tetragonal ordered Ge0.25Si0.75 (#115), Cr substitutional on Ge (CrGe), an ordered alloy; DD-RSH-CAM (remark: may be too deep; this method missed its lab check on levels); ZPL for capture of a valence-band hole (initial charge state -1) 0.61 eV; reorganization energy for hole capture by the q = -1 defect 0.15 eV; mean phonon energy ħω for hole capture at q = -1 29 meV; lower-bound estimate of the Huang–Rhys parameter S for hole trapping in charge state -1 5.0; classical energy barrier for hole capture by multiphonon emission at charge -1 0.37 eV; E_em (radiative h⁺ capture, initial charge -1) 0.46 eV